Simulation summary

## cesium palladium bromide (CsPdBr3) [C2/c], (110) surface, 19.0 Å film
LDA (VWN) results
remark: doubtful: it includes the strain energy of another functional's geometry
surface energy: 0.16 J/m²

## TiCoGe2 [P4/nmm], (100) surface, 5.5 Å film
PET-OMat-S (machine-learned potential) results
surface energy: 1.68 J/m²

## rhodium zinc antimonide (RhZnSb) [F-43m], (110) surface, 12.8 Å film
PET-OMat-S (machine-learned potential) results
surface energy: 0.81 J/m²

## V4AuCuC2 [P-6m2], (11-20) surface, 5.8 Å film
PET-OMAD-S (machine-learned potential) results
surface energy: 2.72 J/m²

## ordered CaMg1.5Zn0.5(10-10) surface [P6_3/mmc], 10.6 Å film
r2SCAN results
surface energy: 0.74 J/m²

## Zr2NiCu [P21/m], (010) surface, 6.2 Å film
mBEEF results
remark: doubtful: it includes the strain energy of another functional's geometry
surface energy: 1.83 J/m²

## Ag9Cu [P4/m], (101) surface, 10.1 Å film
r2SCAN results
surface energy: 1.13 J/m²

## heazlewoodite-type Ni3Se2(10-10) surface, 5.1 Å film
MS1 results
remark: doubtful: it includes the strain energy of another functional's geometry
surface energy: 0.88 J/m²

## TlNO2(10-10) surface [P3_121], 15.9 Å film
r2SCAN results
surface energy: 0.14 J/m²

## LuTlPo2(11-20) surface [R-3m], 6.6 Å film
PBEsol results
surface energy: 0.56 J/m²

## intermetallic Sc5CoGa4(110) surface [P4/mmm], 6.8 Å film
SevenNet-l3i5 (machine-learned potential) results
surface energy: 0.98 J/m²

## radium oxide (RaO) [P6_3/mmc], (11-20) surface, 7.8 Å film
PET-MAD-S 1.6 (machine-learned potential) results
surface energy: 0.09 J/m²

## Sc2V2O7 [C2/m], (010) surface, 4.4 Å film
PBEsol results
surface energy: 1.42 J/m²

## Au8Ga2Sb [C2/m], (110) surface, 7.5 Å film
rev-vdW-DF2 results
remark: doubtful: it includes the strain energy of another functional's geometry
surface energy: 0.75 J/m²

## HgZn2S3 [Cmc21], (010) surface, 10.2 Å film
r2SCAN results
surface energy: 0.46 J/m²

## intermetallic HfGaAl(100) surface [P4/nmm], 3.8 Å film
r2SCAN+SOC results
remark: doubtful: it includes the strain energy of another functional's geometry
surface energy: 1.75 J/m²

## Sr2ScSbO6 [P21/c], (010) surface, 8.5 Å film
HSE06 results
surface energy: 1.37 J/m²

## CaLa2Te3 [P-3m1], (10-10) surface, 11.7 Å film
LDA results
remark: doubtful: it includes the strain energy of another functional's geometry
surface energy: 1.07 J/m²

## lanthanum tin selenide (LaSnSe) [I4/mmm], (100) surface, 4.2 Å film
PET-OMAD-S (machine-learned potential) results
surface energy: 0.67 J/m²

## Mg5STe4 [I-4m2], (100) surface, 9.0 Å film
SCAN results
remark: doubtful: it includes the strain energy of another functional's geometry
surface energy: 0.40 J/m²

## RuPt [R-3m], (11-20) surface, 6.8 Å film
PET-OMat-S (machine-learned potential) results
surface energy: 2.34 J/m²

## zinc titanium oxide (ZnTiO3) [P-1], (001) surface, 10.0 Å film
optB86b-vdW results
remark: doubtful: it includes the strain energy of another functional's geometry
surface energy: 0.69 J/m²

## Fe3PtNi2 [P4/mmm], (110) surface, 3.6 Å film
HSE06 results
remark: doubtful: it includes the strain energy of another functional's geometry
surface energy: 1.99 J/m²

## hafnium tantalum niobium carbide (Hf2Ta2NbC5) [I4/mmm], (110) surface, 9.0 Å film
r2SCAN+D3(BJ)-ATM results
surface energy: 1.83 J/m²

## arsenopyrite-type RhP2 [P21/c], (100) surface, 15.8 Å film
PBEsol results
surface energy: 1.28 J/m²

## zirconium palladium antimonide (ZrPdSb) [Pnma], (001) surface, 11.9 Å film
HSE06 results
remark: doubtful: it includes the strain energy of another functional's geometry
surface energy: 1.64 J/m²

## ThCr2Si2-type SrRh2As2(101) surface, 19.1 Å film
HSE06 results
remark: doubtful: it includes the strain energy of another functional's geometry
surface energy: 0.78 J/m²

## intermetallic YRh2Ga2(100) surface [P4/nmm], 8.4 Å film
HSE06 results
remark: doubtful: it includes the strain energy of another functional's geometry
surface energy: 1.46 J/m²

## intermetallic Nb8In(100) surface [I4/mmm], 19.7 Å film
PBEsol results
surface energy: 2.72 J/m²

## intermetallic Mg2Sc3Ni2(110) surface [Cmmm], 3.6 Å film
r2SCAN results
surface energy: 1.38 J/m²

## ordered Cd0.8Zn0.2S(11-20) surface [R3m], 8.1 Å film
mBEEF results
remark: doubtful: it includes the strain energy of another functional's geometry
surface energy: 0.36 J/m²

## intermetallic Zr2PtPdGa2(11-20) surface [P-6m2], 8.9 Å film
optPBE-vdW results
remark: doubtful: it includes the strain energy of another functional's geometry
surface energy: 1.75 J/m²